With r2SCAN meta-GGA, we obtain for rhombohedral CaGeO3 [R-3] a calculated electronic band gap of 4.70 eV. With DFT (PBEsol), we obtain for monoclinic Sc2WC2 [C2/m] a calculated electronic band gap of 0.00 eV.